DFT results

crystal; symmetry; case; functional; result
V; Pm-3n, #223; -; PBEsol+DMFT; "largest long-lived d-shell local moment in the paramagnetic state 0.315 μ_B; largest instantaneous d-shell magnetic moment 1.947 μ_B; effective mass enhancement 1.329"
FeZr6As2; P31m, #157; -; PBEsol+DMFT; "largest long-lived d-shell local moment in the paramagnetic state 0.347 μ_B; largest instantaneous d-shell magnetic moment 1.793 μ_B"
TiMoSiC3; P3m1; Ge substituting for C (site 1 of 6), 1 in 18; PBEsol+DMFT; "largest long-lived d-shell local moment in the paramagnetic state 0.060 μ_B; largest instantaneous d-shell magnetic moment 1.743 μ_B"
Ni4PdFe4Mn; P4mm, #99; point defect Pt_Fe (site 2 of 4), 25% Pt; PBEsol+DMFT; "largest long-lived d-shell local moment in the paramagnetic state 3.466 μ_B; largest instantaneous d-shell magnetic moment 3.635 μ_B"
Mg2NiO4; Cmmm; -; PBEsol+DMFT; "largest long-lived d-shell local moment in the paramagnetic state 0.026 μ_B; largest instantaneous d-shell magnetic moment 1.179 μ_B"
Fe3Al2Ge; P63/mmc; Cu substituting for Fe, 1 in 18; PBEsol+DMFT; "largest long-lived d-shell local moment in the paramagnetic state 1.274 μ_B; largest instantaneous d-shell magnetic moment 2.044 μ_B"
Fe2YBSi; I4mm, #107; -; PBEsol+DMFT; "largest long-lived d-shell local moment in the paramagnetic state 1.204 μ_B; largest instantaneous d-shell magnetic moment 2.064 μ_B; effective mass enhancement 2.676"
Co5Zr; F-43m, #216; -; PBEsol+DMFT; "largest long-lived d-shell local moment in the paramagnetic state 1.527 μ_B; largest instantaneous d-shell magnetic moment 1.827 μ_B"
Ga2TiHf2; P4/mbm, #127; point defect Li_Ga, 1 in 12; PBEsol+DMFT; "largest long-lived d-shell local moment in the paramagnetic state 0.701 μ_B; largest instantaneous d-shell magnetic moment 1.731 μ_B"
(010) Ni6PdCo5 surface; Cmmm, #65; 5.2 Å film; PBEsol+DMFT; "largest long-lived d-shell local moment in the paramagnetic state 1.885 μ_B; largest instantaneous d-shell magnetic moment 1.963 μ_B"
Rh2Al3; P-3m1; -; PBEsol+DMFT; "largest long-lived d-shell local moment in the paramagnetic state 0.000 μ_B; largest instantaneous d-shell magnetic moment 1.095 μ_B; effective mass enhancement 1.043"
Heusler GaCo2Fe; -; point defect Hf_Ga, 12.5% Hf; PBEsol+DMFT; "largest long-lived d-shell local moment in the paramagnetic state 2.621 μ_B; largest instantaneous d-shell magnetic moment 2.811 μ_B"
V4SeS7; P3m1; -; PBEsol+DMFT; "largest long-lived d-shell local moment in the paramagnetic state 0.511 μ_B; largest instantaneous d-shell magnetic moment 1.859 μ_B; effective mass enhancement 1.465"
Cu2Ag5Co7; P3m1, #156; point defect Ni_Co (site 1 of 7), 14.3% Ni; PBEsol+DMFT; "largest long-lived d-shell local moment in the paramagnetic state 1.672 μ_B; largest instantaneous d-shell magnetic moment 1.891 μ_B"
AlAuTi; I4mm, #107; -; PBEsol+DMFT; "largest long-lived d-shell local moment in the paramagnetic state 0.216 μ_B; largest instantaneous d-shell magnetic moment 1.662 μ_B; effective mass enhancement 1.217"
A15 AlV3; -; -; PBEsol+DMFT; "largest long-lived d-shell local moment in the paramagnetic state 0.472 μ_B; largest instantaneous d-shell magnetic moment 1.948 μ_B"
Co2B; I4/mcm, #140; -; PBEsol+DMFT; "largest long-lived d-shell local moment in the paramagnetic state 0.435 μ_B; largest instantaneous d-shell magnetic moment 1.483 μ_B; effective mass enhancement 1.745"
TiCu2Te3; P21/m, #11; two-dimensional (2D) nanosheet, 1 layer; PBEsol+DMFT; "largest long-lived d-shell local moment in the paramagnetic state 0.147 μ_B; largest instantaneous d-shell magnetic moment 1.592 μ_B"
CaFeIrP2; I-4m2; -; PBEsol+DMFT; "largest long-lived d-shell local moment in the paramagnetic state 0.264 μ_B; largest instantaneous d-shell magnetic moment 1.670 μ_B; effective mass enhancement 1.209"
PtCo4Ir3; P4mm, #99; point defect Zn_Ir (site 2 of 3), 16.7% Zn; PBEsol+DMFT; "largest long-lived d-shell local moment in the paramagnetic state 1.054 μ_B; largest instantaneous d-shell magnetic moment 1.684 μ_B"
(010) Ti3C2O surface; C2/m, #12; 4.5 Å film; PBEsol+DMFT; "largest long-lived d-shell local moment in the paramagnetic state 0.098 μ_B; largest instantaneous d-shell magnetic moment 1.532 μ_B; effective mass enhancement 1.152"
(010) NiPdCo4 surface; Amm2, #38; 5.1 Å film; PBEsol+DMFT; "largest long-lived d-shell local moment in the paramagnetic state 1.755 μ_B; largest instantaneous d-shell magnetic moment 1.932 μ_B"
Ni3Pt2; I4/mmm, #139; point defect Ga_Pt, 1 in 10; PBEsol+DMFT; "largest long-lived d-shell local moment in the paramagnetic state 0.426 μ_B; largest instantaneous d-shell magnetic moment 1.056 μ_B"
Co2N; Pbcn, #60; -; PBEsol+DMFT; "largest long-lived d-shell local moment in the paramagnetic state 0.290 μ_B; largest instantaneous d-shell magnetic moment 1.533 μ_B"
NbO2; Cmcm, #63; -; PBEsol+DMFT; "largest long-lived d-shell local moment in the paramagnetic state 0.320 μ_B; largest instantaneous d-shell magnetic moment 1.522 μ_B; effective mass enhancement 1.282"
CuSr2S2O; Immm, #71; -; PBEsol+DMFT; "largest long-lived d-shell local moment in the paramagnetic state 0.014 μ_B; largest instantaneous d-shell magnetic moment 0.407 μ_B; effective mass enhancement 1.004"
In5Ti2; -; film, in (100) orientation,, about 10 Å thick, with Ga for the outermost In; PBEsol+DMFT; "largest long-lived d-shell local moment in the paramagnetic state 0.691 μ_B; largest instantaneous d-shell magnetic moment 1.788 μ_B; effective mass enhancement 1.452"
YNi4Sb2; P42/mnm; -; PBEsol+DMFT; "largest long-lived d-shell local moment in the paramagnetic state 0.115 μ_B; largest instantaneous d-shell magnetic moment 0.982 μ_B"
Hf3V2Se9Te; P3m1; Ga substituting for V (next to 6 Se), 1 in 6; PBEsol+DMFT; "largest long-lived d-shell local moment in the paramagnetic state 1.271 μ_B; largest instantaneous d-shell magnetic moment 2.168 μ_B"
half-Heusler TiPtGe; F-43m; Pd substituting for Ti, 1 in 8; PBEsol+DMFT; "largest long-lived d-shell local moment in the paramagnetic state 0.113 μ_B; largest instantaneous d-shell magnetic moment 1.583 μ_B"
VMgO3; Cmcm, #63; -; PBEsol+DMFT; "largest long-lived d-shell local moment in the paramagnetic state 1.010 μ_B; largest instantaneous d-shell magnetic moment 1.585 μ_B"
Sc4O; C2/c; Mo substituting for Sc (14-fold site), 1 in 24; PBEsol+DMFT; "largest long-lived d-shell local moment in the paramagnetic state 0.116 μ_B; largest instantaneous d-shell magnetic moment 1.818 μ_B"